formula	case	method	remark	C_Q(⁷¹Ga) [MHz]
amorphous indium gallium zinc oxide with an atomic ratio of In:Ga:Zn = 1:3:2	Ga atom (bonded to 4 O at 1.81 to 1.91 Å), no defects, quench #3	HSE06 on r2SCAN geometries	such values missed their lab check; a learned potential made the glass	18.5